First-principles data

Q: What does r²SCAN give for an added Ir atom in a-LaAlO3 (q = +1, mean over supercells) (remark: a learned potential made the glass; an electronic state is unsure; a saddle is unconfirmed)?
A: The Bader charge of Ir (at the transition state of migration) is 0.20 e, the net spin moment (at the transition state of migration) is 1 μB, the distance from Ir to its nearest atom (at the transition state of migration) is 1.90 Å and the strain energy of the glass (at the transition state of migration) is 4.30 eV.

Q: What does r²SCAN give for an added Ir atom in a-Ta2O5 (q = 0, mean over supercells) (remark: a learned potential made the glass)?
A: The Bader charge of Ir (at the start of migration) is 0.23 e, the net spin moment (at the start of migration) is 1 μB, the distance from Ir to its nearest atom (at the start of migration) is 1.96 Å and the strain energy of the glass (at the start of migration) is 2.18 eV.

Q: What does r²SCAN on r²SCAN+rVV10 geometries give for a surface Ir atom (bonded to 9 Ir, and to Ti of the adsorbate; 0.1 Å above the adsorbate-free surface's top heavy atom) beside the adsorbed product of the step Ti(NMe2)4 → Ti(NMe2)3* + NMe2* on bare Ir(111) slab (adsorbed at an areal density of 0.98/nm²) (remark: the product may have lower forms)?
A: The Bader charge of Ir (ground state) is -0.37 e and the Bader charge of Ir (with the core hole, counting its charge) is -0.49 e.

Q: What does r²SCAN give for an extra Ir atom in amorphous Al2SiO5 (charge +1, mean over cells' lowest sites) (remark: a learned potential made the glass)?
A: The Bader charge of Ir is 0.32 e and the net spin moment is 0.0 μB.